DFT results

Compound & Case & Functional & Remark & Result \\
\hline
amorphous SiO2 with 4.1 OH per nm² & reaction O-H* + O-Zr(OH)3* → (O)2Zr(OH)2* + H2O (condensation; following O-H* + ZrCl4 → O-ZrCl3* + HCl and then O-ZrCl3* + H2O → O-ZrCl2(OH)* + HCl and then O-ZrCl2(OH)* + H2O → O-ZrCl(OH)2* + HCl and then O-ZrCl(OH)2* + H2O → O-Zr(OH)3* + HCl; the grafted Zr is bonded to one O and one OH of the surface), 1.45 nm² cell & r²SCAN+rVV10 & one patch of a glass that a learned potential made; charges from the smooth valence density & Bader partial charge q of the Zr reaction center in the transition state 2.69 e; Bader partial charge q of the H reaction center in the transition state 0.65 e \\
fluorinated monoclinic ZrO2(-111), with 18.0 F per nm² & ligand transfer F* + SiHCl(CH3)2 → H* + SiFCl(CH3)2, which hands H to a top Zr atom (originally bonded to 5 F and 3 O), 1.33 nm² cell & r²SCAN+rVV10 & the starting site has a lower form; the surface is metastable, as it has a lower form & q_Bader(Zr, reacting atom) at the TS 2.65 e; q_Bader(F, reacting atom) at the TS -0.84 e; q_Bader(Si, reacting atom) at the TS 3.00 e; q_Bader(H, reacting atom) at the TS -0.49 e \\